Simulation summary

We ran TASK on SrBaSi [F-43m, no. 216] (remark: doubtful) and found that its reciprocal of the direction-averaged inverse hole effective mass is 0.810 m₀.
When Rb6OTe2 [Fm-3m] is calculated with N12 (remark: doubtful), the orientationally averaged electronic relative permittivity εr,∞ is 4.309 and the mean long-wavelength refractive index is 2.076.